Calculated properties

We ran PBEsol on BaPO₃ (Fm3̄m, #225) (remark: without LO-TO splitting) and found that its maximum zone-center phonon frequency (no LO-TO splitting) is 602 cm-1.

We ran PET-MAD-S 1.6 (machine-learned potential) on Cd₄ZnS₂Te₃ (R3m, #160) (remark: without LO-TO splitting) and found that its maximum zone-center phonon frequency (no LO-TO splitting) is 287 cm-1.

When cobalt manganese boride (CoMn₃B₂) (Fmm2, #42) is calculated with r²SCAN (remark: without LO-TO splitting), the maximum zone-center phonon frequency (no LO-TO splitting) is 586 cm-1.

When copper tin arsenide (Cu₄SnAs₁₀) (R3m, #160) is calculated with PBEsol (remark: without LO-TO splitting), the maximum zone-center phonon frequency (no LO-TO splitting) is 276 cm-1.

We ran r²SCAN on SrNiTeO₆ (P312, #149) (+3.6% biaxial strain parallel to (0001), zero out-of-plane strain) (remark: without LO-TO splitting) and found that its maximum zone-center phonon frequency (no LO-TO splitting) is 665 cm-1.

We ran PET-OMat-S (machine-learned potential) on Zn₇S₃Te₄ (Imm2, #44) (remark: without LO-TO splitting) and found that its maximum zone-center phonon frequency (no LO-TO splitting) is 305 cm-1.

When RbBa₂O₆At (R3̄, #148) is calculated with r2SCAN+D3(BJ)-ATM (remark: without LO-TO splitting), the maximum zone-center phonon frequency (no LO-TO splitting) is 654 cm-1.

We ran LDA on intermetallic CuRh₂Al (Fm3̄m, #225) (remark: without LO-TO splitting) and found that its maximum zone-center phonon frequency (no LO-TO splitting) is 314 cm-1.

We ran HSE06 on RuNiCu4 (P4/mmm) (remark: without LO-TO splitting) and found that its maximum zone-center phonon frequency (no LO-TO splitting) is 259 cm-1.

We ran SevenNet-l3i5 (machine-learned potential) on strontium silver oxide (SrAgO₂) (P4/mmm, #123) (uniaxial strain ∥ [001]: -0.8%) (remark: without LO-TO splitting) and found that its maximum zone-center phonon frequency (no LO-TO splitting) is 527 cm-1.

When cesium rubidium lithium iodide (CsRbLi₂I₄) (Imm2, #44) (biaxial ε∥ = +2%, (100) plane) is calculated with r²SCAN (remark: without LO-TO splitting), the maximum zone-center phonon frequency (no LO-TO splitting) is 315 cm-1.

When intermetallic VIr₂Rh (P4/mmm, #123) (biaxial ε∥ = -2%, (110) plane) is calculated with r²SCAN (remark: without LO-TO splitting), the maximum zone-center phonon frequency (no LO-TO splitting) is 242 cm-1.